Computed values

| formula | space group | system | theory | remark | result |
|---|---|---|---|---|---|
| RbSrAs | P4/nmm | - | HSE06 | - | calculated band gap 1.46 eV |
| orthorhombic In<sub>2</sub>GaBAs<sub>4</sub> | Pmm2 | - | LDA | - | enthalpy of formation -0.02 eV atom⁻¹ |
| Y2ScInN4 | P4/mmm | - | r2SCAN | - | lattice parameter a 4.764 Å; c-axis length 4.741 Å; ρ<sub>calc</sub> 6.074 g cm⁻³; ⟨d<sub>NN</sub>⟩ 2.371 Å; d<sub>min</sub>(In–first shell) 2.371 Å; maximum first-shell In–neighbour separation r<sub>max</sub> 2.382 Å |
| rhombohedral SnCd<sub>4</sub>Se<sub>4</sub>Te | R3m | lattice parameters set to SnGe<sub>4</sub>Se<sub>4</sub>Te values | HSE06 | - | average DOS within approximately ±0.2 eV of the Fermi level 0.113 states/eV per atom |
| RbBC | P63/mmc | - | r2SCAN | - | threshold energy for strong absorption (10 per micrometer) 1.220 eV; reflectance at 589 nm 26.88 %; real part of the complex refractive index at 589 nm 2.288; imaginary refractive index (589 nm) 1.306; real part of the complex refractive index at 193 nm 1.903; imaginary refractive index (193 nm) 0.856 |
| rhombohedral ordered Sc<sub>0.4</sub>Ga<sub>0.2</sub>Al<sub>0.4</sub>N | R-3m | - | r2SCAN | without LO-TO splitting | highest Γ-point phonon frequency 765 1/cm |
| hexagonal NbAgRu | P6<sub>3</sub>/mmc | - | r2SCAN-L | - | average DOS within approximately ±0.2 eV of the Fermi level 1.202 states/eV per atom |
| rhombohedral Al<sub>7</sub>P<sub>2</sub>As<sub>3</sub>Sb<sub>2</sub> | R3m | - | r2SCAN | - | volume per atom 23.9 A^3/atom |
| WRuAg2 | Ama2 | - | PBEsol | - | lowest q = 0 optical phonon frequency ν<sub>opt</sub> (minus sign if imaginary) 79.80 1/cm; electron-phonon coupling constant λ 0.392; electron mean free path at 300 K 3.544 nm |
| tetragonal Ti<sub>3</sub>NbMoAl | I4/mmm | - | PBEsol | without LO-TO splitting | highest Γ-point phonon frequency 319 1/cm |
| cubic In<sub>4</sub>Co<sub>4</sub>BiSb<sub>3</sub> | P-43m | under uniaxial strain of +2% in the [110] direction, other dimensions fixed | r2SCAN | - | lowest q = 0 optical phonon frequency ν<sub>opt</sub> (minus sign if imaginary) 55.67 1/cm |
| trigonal HfPtSSe<sub>3</sub> | P3m1 | at 3 gigapascals | HSE06+D3(BJ) | - | calculated lowest direct bandgap 1.356 eV |